Computed values

Mo2GaC MAX phase in P63/mmc, r2SCAN structure | HSE06 + Boltzmann transport with a constant mean free path (remark: the same calculation in r2SCAN missed its lab check; the mean Hall coefficient's sign depends on the scattering that is assumed; so anisotropic that a polycrystal's value can lie far from the mean) | ordinary low-field Hall coefficient R$_H$ for B ∥ a at 295 K (negative for electrons): -1.31 ×10⁻¹⁰ m³/C | ordinary Hall coefficient R$_0$ in the low-field limit (T = 295 K, H ∥ c, negative for electrons): 0.039 ×10⁻¹⁰ m³/C | directionally averaged low-field Hall coefficient R$_0$ at T = 295 K: -0.861 ×10⁻¹⁰ m³/C
LaNiSi$_2$ in No. 63, r²SCAN meta-GGA geometry, axes labelled b, a, c from longest to shortest | r2SCAN + spin-orbit coupling + Boltzmann transport with a constant mean free path (remark: the same calculation in r2SCAN missed its lab check; so anisotropic that a polycrystal's value can lie far from the mean) | ordinary low-field Hall coefficient R$_H$ for B ∥ a at 295 K (negative for electrons): 3.44 ×10⁻¹⁰ m³/C | 295 K ordinary Hall coeff. (low field, B along b, − for electrons, + for holes): 0.292 ×10⁻¹⁰ m³/C | ordinary Hall coefficient R$_0$ in the low-field limit (T = 295 K, H ∥ c, negative for electrons): 2.00 ×10⁻¹⁰ m³/C | directionally averaged low-field Hall coefficient R$_0$ at T = 295 K: 1.91 ×10⁻¹⁰ m³/C
PdCu4 in P42/m, r2SCAN structure | r2SCAN + spin-orbit coupling + Boltzmann transport with a constant relaxation time (remark: the same calculation in r2SCAN missed its lab check on Hall coefficients for a constant mean free path) | ordinary low-field Hall coefficient R$_H$ for B ∥ a at 295 K (negative for electrons): -1.13 ×10⁻¹⁰ m³/C | ordinary Hall coefficient R$_0$ in the low-field limit (T = 295 K, H ∥ c, negative for electrons): 0.464 ×10⁻¹⁰ m³/C | directionally averaged low-field Hall coefficient R$_0$ at T = 295 K: -0.598 ×10⁻¹⁰ m³/C
ScAuGe in No. 186 | r2SCAN + Boltzmann transport with electron-phonon scattering (remark: this method missed its lab check on Hall coefficients for a constant mean free path; its Fermi surface is small, so slight doping could change this greatly) | ordinary low-field Hall coefficient R$_H$ for B ∥ a at 295 K (negative for electrons): 388 ×10⁻¹⁰ m³/C | ordinary Hall coefficient R$_0$ in the low-field limit (T = 295 K, H ∥ c, negative for electrons): 424 ×10⁻¹⁰ m³/C | directionally averaged low-field Hall coefficient R$_0$ at T = 295 K: 400 ×10⁻¹⁰ m³/C | Hall mobility μ$_H$ limited by electron-phonon scattering (T = 295 K, from orientationally averaged quantities): 980 cm2/V·s